Simulation summary

Calculations on the hafnium zirconium molybdenum oxide HfZrMo<sub>2</sub>O<sub>8</sub> (C222) with PBE yield a cell volume per atom of 13.7 Å³/atom. Calculations on the tantalum niobium carbide Ta<sub>2</sub>NbC<sub>3</sub> (I4/mmm) with PBEsol yield a heat of formation of -0.67 eV atom⁻¹.